{"compound": "Mo₃WO₁₂", "space_group": "Cm, No. 8", "method": "SCAN+rVV10", "calculated bandgap energy [eV]": 2.01}
{"compound": "TaFeN4", "space_group": "P21212", "method": "HSE", "calculated bandgap energy [eV]": 0.00}
{"compound": "GaAlPAs", "space_group": "Pmm2, No. 25", "system": "1.5 GPa", "method": "M08-SO", "calculated bandgap energy [eV]": 3.52}
{"compound": "Mg₂Pb₃Se₃S₂", "space_group": "Imm2, No. 44", "system": "+1.5% [100] uniaxial strain, lateral dimensions fixed", "method": "HSE", "calculated bandgap energy [eV]": 1.25}